Simulation summary

Q: What does PET-MAD-S 1.6 (machine-learned potential) give for the (11-20) surface plane of hexagonal AlNbTiC [P6_3mc] (4.6 Å film)?
A: The surface energy is 2.73 J/m2.

Task: estimate the SevenNet-l3i5 (machine-learned potential) result for the (11-20) surface plane of hexagonal Al6YLa [P-6m2] (12.9 Å film).
Answer: surface energy 0.84 J/m2

Q: What does DFT (PBEsol) give for the (11-20) surface plane of trigonal Sn3C2Ge [P3m1] (7.6 Å film) (remark: doubtful: it includes the strain energy of another functional's geometry)?
A: The surface energy is 0.88 J/m2.

Task: estimate the DFT (LDA) result for the (1 0 0) surface plane of orthorhombic SnNiCuAg [Pmn2_1] (4.5 Å film) (remark: doubtful: it includes the strain energy of another functional's geometry).
Answer: surface energy 1.30 J/m2

Q: What does PW91 give for the (1 0 0) surface plane of orthorhombic ZnMgO2 [Pmn2_1] (9.8 Å film) (remark: doubtful: it includes the strain energy of another functional's geometry)?
A: The surface energy is 1.31 J/m2.

Q: What does CHGNet 0.3.0 (machine-learned potential) give for the (10-10) surface plane of NiAs-type vanadium phosphide (10.9 Å film)?
A: The surface energy is 0.71 J/m2.

Q: What does PET-MAD-S 1.6 (machine-learned potential) give for the (1 1 1) surface plane of cubic BiMg3 [Pm-3m] (13.2 Å film)?
A: The surface energy is 0.48 J/m2.

Q: What does DFT (PBEsol) give for the (11-20) surface plane of trigonal Zn3MgO4 [P3m1] (4.9 Å film)?
A: The surface energy is 1.17 J/m2.